- Mg3Y3Au2Cu (space group P31m): r²SCAN lattice constant a 7.598 Å, lattice constant c 3.997 Å